First-principles data

compound, space group, case, method, remark, result
cubic Co3AgAl4, Im-3m, -, EAM (force field), -, elastic tensor component C11 18.09 GPa; elastic tensor component C12 66.89 GPa; elastic tensor component C44 42.49 GPa
MoAl2, I4/mmm, on the lattice of CoAl2, HSE, "doubtful: differences from other cells or methods may come from unequal k-meshes, smearings or other settings", elastic tensor component C11 197.0 GPa; elastic tensor component C12 473.4 GPa; elastic tensor component C13 269.2 GPa; elastic tensor component C33 430.7 GPa; elastic tensor component C44 132.7 GPa
tetragonal CaTeO4, I41/a, -, SevenNet-l3i5 (machine-learned potential), -, elastic tensor component C11 126.0 GPa; elastic tensor component C12 73.60 GPa; elastic tensor component C13 37.53 GPa; elastic tensor component C33 103.9 GPa; elastic tensor component C44 11.25 GPa
rhombohedral CsBrF2, R-3m, -, SOGGA, -, elastic tensor component C11 18.94 GPa; elastic tensor component C12 11.70 GPa; elastic tensor component C13 10.71 GPa; elastic tensor component C33 14.15 GPa; elastic tensor component C44 -1.07 GPa
Mg4P2ClI, R-3m, -, PET-MAD-S 1.6 (machine-learned potential), -, elastic tensor component C11 105.9 GPa; elastic tensor component C12 35.89 GPa; elastic tensor component C13 19.37 GPa; elastic tensor component C33 93.72 GPa; elastic tensor component C44 6.82 GPa
Rb2TiWN4, I-4, -, PBEsol0+SOC, doubtful: the cell is unstable against strain in DFT, elastic tensor component C11 124.9 GPa; elastic tensor component C12 20.24 GPa; elastic tensor component C13 43.95 GPa; elastic tensor component C33 88.38 GPa; elastic tensor component C44 -3.81 GPa
tetragonal Ca5Mn5O13, P4/m, -, PET-OMat-S (machine-learned potential), not the ground state, elastic tensor component C11 156.3 GPa; elastic tensor component C12 81.63 GPa; elastic tensor component C13 94.06 GPa; elastic tensor component C33 218.5 GPa; elastic tensor component C44 70.11 GPa
tetragonal BaCu2Ga2, P4/nmm, -, MACE-MPA-0 (machine-learned potential), -, elastic tensor component C11 89.47 GPa; elastic tensor component C12 13.53 GPa; elastic tensor component C13 32.50 GPa; elastic tensor component C33 45.03 GPa; elastic tensor component C44 -92.69 GPa